Computed values

CCo4Mn4N (P4/mmm); MACE-MPA-0 (machine-learned potential); atomic volume: 10.5 Å³/atom